Q: What does scalar-relativistic r2SCAN give for a free pair of neutral beryllium and tungsten atoms (lowest electronic state found, spin-unrestricted)?
A: The expectation value of S² (1 Å apart) is 2.09, the expectation value of S² (1.1 Å apart) is 2.13, the expectation value of S² (1.2 Å apart) is 2.20, the expectation value of S² (1.3 Å apart) is 2.13, the expectation value of S² (1.4 Å apart) is 2.15 and the expectation value of S² (1.5 Å apart) is 2.14.